DFT results

At the r2SCAN+rVV10 level, CsRb2PdCl5 (P4/mbm) shows a calculated minimum direct band gap of 2.14 eV.
At the DFT (r2SCAN) level, Mg4Pd3Cu (R-3m) shows a ħω_p of 7.51 eV, a square root of the mean-square Fermi velocity of 10.0 ×10⁵ m/s, a λ × ρ0 of 8.96 ×10⁻¹⁶ Ω m², an ωp,min of 7.20 eV, an ωp,max of 7.66 eV and a ρ × λ (best axis) of 8.70 ×10⁻¹⁶ Ω m².
At the r2SCAN+rVV10 level, RbK2Tl3Cl6 (C2/m) shows a Pugh's ductility index (B/G) of 2.66, a vl of 2.79 km s⁻¹, a shear sound velocity of 1.40 km s⁻¹, an average elastic wave velocity vm of 1.57 km s⁻¹, a Debye temperature TD of 147 K and a minimum phonon thermal conductivity of 0.31 W/(m·K).
At the r2SCAN+rVV10 level, C4H3N2O3PZn (P2_1/c) shows an O 2p PDOS per atom integrated over occupied states of 5.1, an oxygen 2p band centre (filled states only, valence band top at zero) of -2.75 eV, a N 2p PDOS per atom integrated over occupied states of 3.6, a nitrogen 2p band centre (filled states only, valence band top at zero) of -4.77 eV, a H 1s PDOS per atom integrated over occupied states of 0.7 and a hydrogen 1s band centre (filled states only, valence band top at zero) of -6.29 eV.
According to DFT (r2SCAN), Zr4AsN3 (P6_3/mmc) has an interband part of Im ε(ω) at a photon energy of 3 eV of 5.3 and an interband part of Im ε(ω) at a photon energy of 5 eV of 6.7.
At the DFT (r2SCAN) level, Y2Mg17Ru4 (I-42m) shows a ρλ along the worst axis of 38.7 ×10⁻¹⁶ Ω m².
According to DFT (r2SCAN), DyAu3Al7 (R-3c) has a Dy 5d PDOS per atom integrated over occupied states of 2.3, a centre of gravity of the occupied Dy 5d states with respect to the Fermi energy of -2.54 eV, an Au 5d PDOS per atom integrated over occupied states of 9.5, a centre of gravity of the occupied Au 5d states with respect to the Fermi energy of -6.16 eV, an Al 3p PDOS per atom integrated over occupied states of 2.3 and a centre of gravity of the occupied Al 3p states with respect to the Fermi energy of -3.86 eV.
At the r2SCAN+rVV10 level, K5HBr4 (I4/mmm) shows an electron effective mass of 0.45 m0.
At the DFT (r2SCAN) level, U2Re2C3 (C2/m) shows a largest spin magnetic moment in an atom-centered sphere of 1.55 μ_B.
According to DFT (r2SCAN), Ba3ZrRuO7 (I4mm) has a dNN(Ru–O) of 1.98 Å, a dNN(Zr–O) of 2.06 Å and a dNN(Ba–O) of 2.66 Å.
According to r2SCAN+rVV10, Rb2LiNbS4 (Fddd) has an electron effective mass of 1.70 m0.
According to r2SCAN+rVV10, K2CeThSe4 (P2/m) has a bandgap calculated with spin–orbit coupling (SOC) of 0.00 eV.